DFT results

[r²SCAN] (001) BiInTa₂O₈ surface (P-1, triclinic): valence band maximum below the vacuum level = 6.24 eV
[r²SCAN, against HSE06's band edges] β-Mg₃As₂, Hᵢ: depth of the donor charge transition level from the CBM = 0.87 eV, depth of the defect's deepest level from the nearer band edge = 0.66 eV, acceptor level position above E_v = 0.66 eV, formation energy of H_i⁺ at the VBM = 1.22 eV
[r²SCAN+rVV10] (0001) V₂C surface (P-3m1, trigonal): workfunction = 4.87 eV
[HSE06 with spin-orbit coupling where it matters, at 300 K] Ge: hole density-of-states effective mass (HSE06) = 0.39 m_e